First-principles data

According to DFT-r2SCAN, Sr2Pd4AuAs3 in P-4m2 has a DOS at EF with SOC of 0.44 per eV per atom. At the DFT-r2SCAN level, Sc₅Hf₂Zr₄ in #12 shows a DOS at EF with SOC of 1.23 per eV per atom and a cohesive energy including spin-orbit coupling of 4.89 eV/atom.